{"compound": "the reaction IrCp(CO)2* → IrCp(CO)* + CO* on Ir(111) precovered with 1.9 (Cp) per nm²", "system": "1.61 nm² cell", "method": "RPBE//rev-vdW-DF2", "remark": "the layer has a lower arrangement that the search missed; the top lies below the separated reactants or products", "energy of the transition state relative to the gas-phase reactant [eV]": -0.75, "energy of the transition state less that on the clean surface, both relative to the gas [eV]": 0.68}